non-crystalline SiOₓ of composition x = 1.5 (Si$_{44}$O$_{66}$ cell), reaction Si-Si + HF → Si-F + H-Si of one molecule with one Si-Si bond, at one 2.34 Å bond picked as typical, with the attacked Si bonded to 2 O and 2 Si, and the leaving Si to 4 Si at angles of 96°, 97° and 104° to the bond | r²SCAN+rVV10 (remark: the glass is a bond-switching model) | zero-point vibrational energy correction for the pre-reactive complex with respect to the separated molecule and glass 0.08 eV | reaction-energy zero-point correction ΔZPE (free gas and pristine glass as reference) 0.03 eV
gaseous HfCl3(Me-amd), name: trichloro(N,N'-dimethylacetamidinato)hafnium | ωB97M-V without VV10//ωB97X-D3(BJ) (remark: not checked against measurements) | mean static electronic polarisability 21.6 Å3
Ti–Fe pair (neutral atoms, isolated), lowest electronic state found, head-on collision, by centre-of-mass energy | scalar-relativistic MP2 (remark: not checked against measurements; less sure, as one determinant describes the pair poorly; far from CCSD(T), as second order isn't enough) | turning-point distance for a collision energy of 1 eV 1.236 angstrom | turning-point distance for a collision energy of 3 eV 1.212 angstrom
β-Si$_3$N$_4$(0001) with 6.0 × 10¹⁴ NH$_2$/cm² and 6.0 × 10¹⁴ NH/cm², etch step (*N)2(*NH)Zr(NH2) + HCl(g) → (*N)2(*NH)ZrCl + NH3(g) (HCl replacing NH2; Zr in place of the reacting Si atom; the site also has a dative bond to *NH), 1.50 nm² cell | r²SCAN+rVV10 (remark: this method missed its lab check on barriers; a barrierless path may exist; a higher saddle may lie on the way; the saddle covers only a later part of the step; the saddle covers only part of the step; the saddle may be that of another motion) | transition-state energy relative to the adsorbed products 0.22 eV
CHCC* dissociation into CH* and C2* on the Al/Ir-terminated IrAl(110) surface | r²SCAN+rVV10//rev-vdW-DF2 (remark: not checked against measurements) | surface reaction energy ΔE, each adsorbate in its own cell -0.42 eV
Ta at the Σ11 (113)[1-10] STGB in fcc Rh, substituting for Rh, 8.35 solute atoms per nm² | PBEsol + Landauer transport (remark: the same calculation in r2SCAN missed its lab check on pure metals' clean boundaries; the solute hardly binds there; the solute's site lies off the boundary plane; may not be converged) | additional specific resistance due to the solute 0.43 fΩ m² | RA product 0.632 fΩ m² | mean electron reflectivity 59.6 % | specific Landauer conductance (per unit area) 0.9442 ×10¹⁵ S/m²
gaseous RuF2(CO), name: carbonyldifluororuthenium | PBE0-D3(BJ)//ωB97X-D3(BJ) (remark: not checked against measurements) | vertical IP 9.86 eV | ionization energy (adiabatic) 9.35 eV | EA_v 2.45 eV | EA_adiab 2.66 eV | anion vertical electron detachment energy (VEDE) 2.88 eV
amorphous In-Ga oxide (In:Ga = 1:1), metal with a share of the trapped electrons at an O vacancy holding one H (charge -1; with two electrons trapped on metals) | LAK ΔSCF on r²SCAN geometries (remark: not checked against measurements; a learned potential made the glass; some sites may ionize in a larger cell; most sites are probably less stable than at charge +1) | 1σ scatter in ΔE$_B$(Ga 2p) over 4 sites where the atom is Ga 0.08 eV | 1σ scatter in ΔE$_B$(In 3d) over 13 sites where the atom is In 0.33 eV